Computed values

Within PBEsol, Mg4 O8 Si1 Sn1 (No. 216) ((001) plane strained biaxially by -2.4%) is found to have a calculated direct gap Eg,dir of 3.252 eV.